Relaxed structures from a DFT study of Ge on Si's site near the interface of SiO2 on Si0.75Ge0.25(110) strained to Si

They can include metastable forms and reference structures, such as a clean host or a free molecule. Learned potentials proposed many of the starting structures, and made any amorphous part.

A periodic cell (Ge49H12O146Si255), relaxed in HSE06:
462
Lattice="10.8886 11.5491 0 -10.8886 11.5491 0 -0.1192 0.8476 31.2664" pbc="T T T"
Si 1.52 4.094 0.549
Si -2.925 6.085 0.64
Si -9.382 11.872 0.629
Si 1.497 11.87 0.648
Si 1.512 15.644 0.558
Si -2.913 17.635 0.617
Si 2.869 6.041 0.679
Si 1.468 7.899 0.663
Si -8.153 9.884 0.727
Si 2.727 9.882 0.728
Si -2.952 13.719 0.663
Si 7.934 13.721 0.658
Si 2.862 17.589 0.687
Si 1.472 19.456 0.663
Si 6.721 8.041 0.837
Si -2.827 9.943 0.813
Si 8.071 9.95 0.799
Si -7.982 13.754 0.792
Si 2.902 13.752 0.792
Si -4.197 15.695 0.845
Si -4.183 8.039 0.851
Si -4.26 11.777 0.874
Si 6.63 11.776 0.871
Si 6.683 15.692 0.853
Si 0.002 0.311 2.505
Si -1.391 2.212 2.469
Si 0.018 4.131 2.453
Si -1.397 6.03 2.471
Si -0.001 11.858 2.523
Si -1.392 13.76 2.479
Si 0.017 15.679 2.464
Si -1.395 17.58 2.462
Ge 0.013 7.957 2.578
Si -1.352 9.931 2.622
Ge 0.015 19.508 2.575
Si -1.349 21.483 2.613
Si 4.03 6.055 2.715
Si -6.899 9.912 2.714
Si 3.989 9.909 2.711
Si 4.023 17.602 2.722
Ge -5.498 8 2.805
Ge 5.399 8.002 2.793
Si -5.542 11.803 2.801
Si 5.342 11.803 2.796
Si -6.834 13.738 2.8
Si 4.046 13.736 2.804
Ge -5.479 15.684 2.82
Ge 5.401 15.681 2.826
Si 1.281 4.173 4.485
Si -2.69 6.052 4.499
Si -9.657 11.829 4.541
Si -2.731 13.753 4.479
Si 8.156 13.752 4.469
Si 1.278 15.721 4.496
Si -2.688 17.604 4.493
Si 2.666 6.057 4.602
Si 1.295 7.951 4.618
Ge -8.25 9.912 4.648
Ge -2.705 9.913 4.606
Ge 8.183 9.915 4.597
Si -4.104 11.848 4.628
Si 1.231 11.826 4.556
Si 6.781 11.848 4.624
Ge -8.282 13.76 4.647
Si 2.662 17.606 4.61
Si 1.294 19.501 4.617
Si -4.065 7.953 4.68
Si 6.824 7.955 4.674
Ge 2.64 9.909 4.65
Ge 2.604 13.758 4.655
Si -4.03 15.691 4.67
Si 6.856 15.689 4.671
Si -0.043 0.254 6.507
Ge -1.429 2.178 6.481
Ge -0.026 4.161 6.49
Si -1.397 6.099 6.467
Si 4.076 6.055 6.502
Si -0.044 11.802 6.522
Ge -1.428 13.728 6.494
Ge -0.028 15.712 6.501
Si 4.075 17.603 6.507
Si -1.398 17.652 6.464
Si -5.46 7.982 6.574
Si -0.032 7.989 6.555
Si 5.428 7.984 6.57
Si -6.808 9.911 6.569
Si -1.381 9.898 6.586
Si 4.078 9.91 6.574
Si -5.434 11.819 6.565
Si 5.453 11.817 6.564
Ge -6.817 13.769 6.591
Ge 4.069 13.767 6.599
Si -5.423 15.707 6.557
Si 5.463 15.705 6.561
Si -0.033 19.541 6.552
Si -1.382 21.45 6.578
Ge -2.774 6.075 8.423
Ge -2.776 17.629 8.42
Si 1.327 4.12 8.475
Ge 2.709 6.065 8.469
Si -4.149 8.021 8.527
Si 1.329 8.012 8.479
Si 6.736 8.024 8.524
Si -8.155 9.887 8.502
Si -2.753 9.912 8.498
Si 2.729 9.888 8.51
Si 8.136 9.912 8.492
Ge -9.549 11.83 8.467
Si -4.104 11.83 8.493
Ge 1.336 11.831 8.485
Si 6.782 11.828 8.492
Si -8.193 13.784 8.53
Si -2.772 13.753 8.481
Si 2.692 13.785 8.539
Si 8.115 13.75 8.466
Si -4.122 15.666 8.493
Si 1.326 15.671 8.486
Si 6.765 15.663 8.496
Ge 2.709 17.615 8.474
Si 1.33 19.563 8.475
Si -1.411 2.2 10.387
Si -0.022 4.097 10.4
Ge -1.352 6.077 10.397
Si 4.067 6.105 10.426
Si 0.004 8.041 10.43
Si -1.388 9.919 10.413
Ge -5.49 11.83 10.447
Ge 5.39 11.829 10.446
Si 10.843 11.834 10.43
Si -1.411 13.756 10.409
Si -0.023 15.651 10.413
Ge -1.353 17.631 10.394
Si 4.068 17.651 10.43
Si 0.009 19.59 10.427
Si -1.389 21.467 10.408
Si -5.467 8.001 10.479
Si 5.415 8.007 10.477
Si -6.86 9.876 10.469
Si 4.015 9.879 10.482
Si -0.048 11.838 10.452
Si -6.886 13.766 10.462
Si 3.996 13.765 10.474
Ge -5.482 15.69 10.456
Ge 5.404 15.687 10.46
Si 1.309 4.117 12.337
Ge 2.651 6.093 12.337
Si -9.552 11.82 12.347
Si -2.763 13.766 12.343
Si 8.119 13.755 12.312
Ge -2.763 6.069 12.384
Si -4.152 8.009 12.433
Si 1.287 8.046 12.406
Si 6.725 8.016 12.431
Si -8.187 9.919 12.413
Ge -2.734 9.917 12.389
Si 2.685 9.925 12.433
Ge 8.146 9.921 12.381
Si 1.319 11.829 12.382
Si -4.115 11.857 12.402
Si 6.754 11.855 12.405
Si -8.22 13.751 12.386
Si 2.661 13.754 12.402
Si -4.117 15.666 12.41
Si 1.304 15.666 12.355
Si 6.771 15.657 12.412
Ge -2.766 17.628 12.379
Ge 2.663 17.631 12.351
Si 1.3 19.591 12.399
Ge -1.374 2.232 14.234
Si -0.001 4.17 14.276
Si -1.367 6.08 14.306
Ge 4.065 6.104 14.315
Si -5.467 11.848 14.319
Si 5.391 11.847 14.326
Si -6.838 13.739 14.289
Si 4.03 13.745 14.314
Ge -1.392 13.795 14.299
Si 5.412 15.636 14.326
Si -5.507 15.665 14.3
Si -0.005 15.726 14.301
Si -1.367 17.636 14.298
Ge 4.092 17.631 14.326
Si -0.034 19.551 14.343
Ge 0.008 23.344 14.334
Si -5.471 8.05 14.388
Si -0.037 7.995 14.361
Si 5.402 8.064 14.386
Si -6.854 9.944 14.377
Si -1.412 9.877 14.38
Si 4.003 9.944 14.409
Ge -0.003 11.804 14.386
Si -1.415 21.43 14.366
Si 1.45 4.111 16.124
Ge -2.815 6.072 16.2
Si 8.064 9.928 16.246
Si 6.746 11.846 16.24
Si -8.118 13.732 16.239
Ge 8.191 13.757 16.248
Si -4.233 15.721 16.246
Si 1.432 15.683 16.166
Ge -2.822 17.64 16.181
Si 2.716 6.049 16.265
Si -2.818 9.915 16.261
Si -4.146 11.836 16.265
Si -9.535 11.866 16.315
Ge -2.803 13.831 16.275
Si 2.755 13.75 16.28
Si 6.734 15.654 16.254
Si 2.725 17.604 16.264
Ge 1.318 19.552 16.339
Si -4.214 8.034 16.385
Ge 1.291 7.984 16.378
Si 6.677 8.037 16.369
Si 2.69 9.947 16.413
Si -8.17 9.952 16.359
Si 1.337 11.881 16.376
Si 0.183 4.173 18.036
Si -1.37 5.912 18.055
Si 0.147 15.898 18.064
Si -1.407 17.652 18.063
Si -1.481 21.571 18.145
Si -1.232 2.327 18.151
Si 4.004 5.992 18.22
Si -1.5 9.876 18.178
Si -5.449 11.804 18.212
Si 5.456 11.805 18.202
Si -6.793 13.732 18.192
Si 4.112 13.735 18.211
Si -1.471 14.237 18.217
Si 5.442 15.658 18.222
Si 4.035 17.539 18.201
Si -0.197 19.614 18.224
Si -0.03 23.389 18.238
Si -0.223 7.925 18.284
Si 5.289 7.932 18.347
Si 0.025 11.618 18.341
Si -5.479 15.664 18.251
Si -5.616 7.954 18.365
Si -6.9 9.985 18.378
Si 4.043 9.96 18.389
O -0.891 12.868 18.882
O 1.062 4.275 19.44
O -2.289 5.48 19.356
H -7.721 13.707 19.359
H 3.2 13.726 19.392
O 8.627 14.287 19.369
O -2.323 17.307 19.389
O 8.536 10.144 19.539
O 6.429 11.739 19.528
O -4.438 11.757 19.514
O 1.013 15.939 19.479
O 3.045 6.004 19.558
O -2.393 10.071 19.552
O 1.012 11.295 19.577
O -10.042 11.606 19.61
O -4.526 15.604 19.595
O 6.386 15.644 19.578
O 3.115 17.517 19.56
O -7.782 10.289 19.746
Ge -2.764 15.606 19.712
O -4.806 7.692 19.794
O 6.085 7.684 19.78
Si -2.928 4.106 19.927
O 3.314 10.203 19.861
Si 1.881 5.283 20.409
Si -3.47 10.863 20.448
Si 1.907 16.908 20.429
Si 7.427 10.871 20.452
Si 0.276 19.503 20.513
Si 0.316 7.876 20.567
Si 1.921 10.501 20.64
Si -9.132 10.672 20.571
O 0.921 6.432 21.006
O 1.031 18.141 20.988
O 1.061 20.832 20.997
O 1.279 9.083 21.057
H -1.049 19.524 21.15
H -0.984 8.033 21.243
Si -4.791 8.207 21.321
Si 6.125 8.187 21.308
O -4.27 9.737 21.289
O 6.673 9.708 21.281
O -2.259 15.426 21.372
O -2.628 4.096 21.486
O -2.798 11.892 21.495
O 8.079 11.903 21.507
O 2.482 4.461 21.644
O 2.485 16.072 21.671
O -8.948 11.476 21.947
O -6.266 8.224 22
O 4.657 8.219 22.002
O 1.982 11.396 21.971
O -3.908 7.234 22.288
O -3.887 18.749 22.26
O 3.031 13.642 22.545
O -5.953 15.511 22.506
O -7.792 13.629 22.598
O 4.931 15.471 22.564
Si -7.535 15.215 22.716
Si 3.33 15.218 22.724
Si -2.064 16.085 22.818
Si -2.187 4.584 22.938
O -1.676 17.668 22.879
O -1.732 6.144 22.997
Si -3.195 12.384 22.984
Si 7.709 12.354 23.013
O -4.32 13.531 22.963
O 6.599 13.518 23.044
Si -8.818 12.522 23.165
Si 2.07 12.496 23.153
Si -2.749 18.756 23.428
O -0.947 3.71 23.459
Si -2.797 7.268 23.485
Si -4.795 14.968 23.506
O -0.868 15.288 23.544
O 0.704 1.698 23.642
Si -6.441 8.341 23.605
Si 4.487 8.329 23.607
O 0.68 13.169 23.637
Si 6.066 14.93 23.599
O -3.496 15.919 23.587
O -2.424 20.347 23.644
O -2.468 8.856 23.661
O -3.55 4.36 23.803
O 7.066 11.103 23.768
O -3.852 11.157 23.768
O 9.038 12.807 23.779
O -1.887 12.868 23.763
O -7.677 9.286 23.979
O 3.28 9.311 23.988
Si -0.687 2.286 24.183
O 2.965 4.052 24.248
O 4.106 6.868 24.207
O -5.062 8.923 24.239
O 5.878 8.865 24.247
Si -0.674 13.824 24.201
O 4.114 18.42 24.213
O 2.926 15.577 24.258
Si -3.654 9.71 24.404
Si 7.286 9.652 24.396
O -8.227 11.767 24.471
O 2.706 11.79 24.468
H 0.454 9.175 24.791
O 0.844 10.047 24.823
H 0.389 20.72 24.812
O 0.791 21.587 24.849
O -3.053 6.84 25.047
Si -8.503 10.253 24.977
Si 2.436 10.274 24.974
O 5.328 14.803 25.042
O -5.488 14.889 24.981
O -3.002 18.304 24.985
Si 3.885 15.337 25.55
Si -6.945 15.359 25.525
Si 3.609 6.699 25.742
Si 3.612 18.243 25.746
O -0.775 2.532 25.788
O -0.759 14.023 25.816
O 2.008 6.959 25.859
O 2.012 18.501 25.862
O -3.294 9.929 25.961
O 7.647 9.883 25.954
O -0.594 7.147 26.131
O -0.586 18.659 26.128
O -1.819 4.88 26.344
O 4.015 5.235 26.293
Si -2.075 6.473 26.289
O -1.809 16.383 26.346
O 4.003 16.774 26.291
Si -2.063 17.973 26.263
H 6.704 12.221 26.409
O -8.005 10.01 26.504
O 2.912 10.037 26.508
H -4.232 12.256 26.478
O -7.549 14.229 26.496
O 3.248 14.236 26.524
O -6.51 7.832 26.584
O 4.378 7.837 26.575
Si 0.809 7.043 26.937
Si 0.813 18.569 26.941
Si -1.417 3.441 26.962
Si -4.114 10.891 26.99
Si 6.818 10.869 26.955
Si -1.406 14.95 26.973
O 5.366 10.24 27.179
O -5.565 10.257 27.202
Si -6.804 9.259 27.285
Si 4.109 9.268 27.277
O -2.75 7.037 27.64
O -2.764 18.555 27.597
O -2.736 14.326 27.666
O 8.147 14.355 27.654
O -9.461 12.861 27.786
O 1.398 12.851 27.828
O 0.886 5.782 27.912
O 1.006 8.322 27.889
Si -8.188 13.843 27.918
O 0.901 17.306 27.913
O 0.999 19.849 27.892
Si 2.666 13.833 27.961
O -0.382 3.592 28.198
O -0.385 15.126 28.218
O -3.387 10.895 28.43
O 7.529 10.917 28.403
O -1.001 12.032 28.577
O 9.917 12.046 28.557
O 2.211 3.649 28.661
O -1.196 9.437 28.739
O 2.194 15.178 28.732
O -1.186 21.001 28.735
Si 0.824 4.463 28.812
O -7.026 8.871 28.844
O 3.884 8.884 28.836
O -7.109 13.06 28.837
O 3.773 13.053 28.846
Si 0.811 16.006 28.838
O -3.49 4.961 28.946
O -3.478 16.499 28.944
Si -3.455 6.557 29.004
Si -10.296 12.129 28.956
Si 0.558 12.122 28.992
Si -3.407 14.904 29.022
Si 7.472 14.915 29.016
Si -3.451 18.096 28.98
O -4.963 7.143 29.094
Si 0.366 9.188 29.074
Si -1.947 10.823 29.104
Si 8.962 10.846 29.09
O -4.931 14.406 29.116
O 5.95 14.408 29.11
O -4.958 18.684 29.081
Si 0.376 20.743 29.064
O 1.149 22.165 29.118
O 1.125 10.615 29.158
Si 4.782 7.986 29.846
Si -6.119 7.985 29.857
Si -6.075 13.633 29.934
Si 4.814 13.628 29.935
O -2.572 6.993 30.304
O -2.56 14.472 30.345
O 8.321 14.48 30.337
O -2.566 18.543 30.278
O 0.592 4.838 30.367
O -10.171 12.878 30.387
O 0.674 12.874 30.421
O 0.565 16.405 30.385
O 0.496 8.511 30.532
O 0.502 20.083 30.53
O 3.791 6.993 30.657
O -2.053 10.916 30.706
O 8.843 10.948 30.691
O 3.786 18.533 30.667
O -5.373 12.475 30.813
O 5.524 12.47 30.805
O -5.375 8.998 30.869
O 5.53 8.997 30.856
H -7.32 10.751 30.862
H 3.561 10.753 30.863
O -6.898 14.612 30.921
O 3.997 14.601 30.933
H -5.297 16.573 31
H 5.587 16.577 31.006
